Computed values

* kyanite-type Al$_{2}$GeO$_{5}$: r2SCAN meta-GGA Al a-axis RMS displacement at 298 K 0.057 angstrom, root-mean-square displacement of aluminum atoms along b at 298 K 0.060 angstrom, square root of the c-axis mean-square displacement (MSD) of Al at 298 K 0.057 angstrom, Ge a-axis RMS displacement at 298 K 0.052 angstrom, root-mean-square displacement of germanium atoms along b at 298 K 0.054 angstrom, square root of the c-axis mean-square displacement (MSD) of Ge at 298 K 0.049 angstrom
* Rb$_{2}$V$_{3}$O$_{8}$ (No. 100): r2SCAN+U square root of the c-axis mean-square displacement (MSD) of Rb at 298 K 0.145 angstrom, root mean square atomic displacement (Rb, ⊥ c, 298 K) 0.186 angstrom, square root of the c-axis mean-square displacement (MSD) of V at 298 K 0.132 angstrom, root mean square atomic displacement (V, ⊥ c, 298 K) 0.088 angstrom, square root of the c-axis mean-square displacement (MSD) of O at 298 K 0.157 angstrom, root mean square atomic displacement (O, ⊥ c, 298 K) 0.138 angstrom